Computed values

compound & case & theory & remark & C_Q(¹⁷O) [MHz] \\
\hline
amorphous InGaZnO4 of low density (5.53 g/cm³) & O atom (bonded to 3 In and 1 Ga; to 2 In and 1 Ga without the defect; 2.46 Å from the defect) at an O vacancy (charge 0; the missing O was bonded to 1 In and 2 Ga; nearest metals Ga at 1.5 Å, In at 1.7 Å, Ga at 2.5 Å, Zn at 3.3 Å and In at 3.4 Å) & HSE06 on r2SCAN geometries & such values missed their lab check; a learned potential made the glass & -2.30 \\